Simulation summary

With rev-vdW-DF2, we obtain for Sc(CH3CH(CH2)CH3)Cp2 adsorbed on Al/Sc-terminated Al3Sc(111) (remark: a pose with a barely broken bond is lower; some starts fell apart, so it may be short-lived) a shortest bond from adsorbate Sc to surface Al of 3.24 Å, a shortest bond from adsorbate Sc to surface Sc of 3.70 Å, a shortest bond from adsorbate C to surface Al of 2.10 Å, a shortest bond from adsorbate H to surface Sc of 2.21 Å, a shortest bond from adsorbate C to surface Sc of 2.82 Å and a longest Sc-C bond length within the adsorbate of 2.78 Å.